| formula | system | functional | remark | segregation energy from a substitutional site in bulk CoSi (negative if bound) (most stable site) [eV] |
|---|---|---|---|---|
| C occupying Si sites at the coincidence-lattice interface of B20-structured CoSi(001) against Ti-terminated TiN(111) | one solute atom per 1.15 nm², matched at 6:15 surface cells, rotated by 0°, TiN strained by 1.5% and -2.4% | PBEsol | not checked against measurements; an idealized interface, with no sites tried inside the TiN; the interface was relaxed in a higher electronic state | -2.24 |
| Al substituted on the Si site in the B20 CoSi(001)/O-terminated low-quartz SiO2(0001) coincidence interface | one solute atom per 1.54 nm², matched at 8:7 surface cells, rotated by 0°, SiO2 strained by 2.9% and 1.8% | PBEsol | not checked against measurements; an idealized interface, with no sites tried inside the SiO2; the partner has distorted; the host has moments that may be an artifact; the interface was relaxed in a higher electronic state | -0.97 |